Simulation summary

Within HSE, the Zn_Co defect in Co2FeSi (Fm-3m) (site fraction 1/16) is found to have a N(E) within ~0.4 eV of E_F of 0.156 states/eV per atom, a spin polarization around the Fermi energy of 45.38 %, a total magnetization of the cell of 47.23 Bohr magnetons and a largest local magnetic moment (spin contribution) of 3.341 Bohr magnetons.